Simulation summary

With r²SCAN, we obtain for a (213̄0) slab of hexagonal Hf₂PdAl₃ [P6₃/mmc, hexagonal] an E_vac − EF of 4.13 eV.
With r²SCAN, we obtain for a (011) slab of monoclinic Y₂Ta₃Ge₄ [P2₁/c, monoclinic] an E_vac − EF of 3.58 eV.